r²SCAN run on NbAl3 (#139), P bound to the Nb vacancy (remark: not checked against measurements) finished: base-10 logarithm of the number of vacancies per host atom needed to bind half of the phosphorus atoms at 100 °C = -50.7, base-10 logarithm of the number of vacancies per host atom needed to bind half of the phosphorus atoms at 400 °C = -28.2, base-10 logarithm of the number of vacancies per host atom needed to bind half of the phosphorus atoms at 800 °C = -17.8